DFT results

trigonal Hg5MgS2Te4 in P3m1 (ε_biax = +2.4% in the (0001) plane) was studied in r2SCAN meta-GGA, where its unit cell dimension a equals 4.600 Å, its unit cell dimension c equals 21.54 Å, its calculated density equals 6.738 g/cm³, its average distance from each atom to its closest neighbor equals 2.729 Å, its smallest first-neighbour distance of tellurium equals 2.792 Å and its maximum first-shell Te–neighbour separation r_max equals 2.858 Å.
Within MACE-MPA-0 (machine-learned potential), hexagonal Ni3Hf4 in P6/mmm (same cell size and shape as Ta4Ni3) is found to have a bulk elastic modulus of 224 GPa.
trigonal HfGeSi2O8 in P3 (ε_biax = +1.6% in the (0001) plane) was studied in DFT-LDA, where its calculated minimum direct band gap equals 4.463 eV.
rhombohedral Ta5C3P2 in R-3m was studied in r2SCAN meta-GGA, where its unit cell dimension a equals 3.233 Å, its unit cell dimension c equals 42.75 Å, its calculated density equals 12.91 g/cm³, its average distance from each atom to its closest neighbor equals 2.289 Å, its smallest first-neighbour distance of phosphorus equals 2.538 Å and its maximum first-shell P–neighbour separation r_max equals 2.551 Å.